Calculated properties

compound, symmetry, system, method, volume [Å3/atom]
Zr2SiGeO8, #119, -, r2SCAN, 11.4
C2H6Zn, #14, under 0.5 GPa, rVV10, 9.2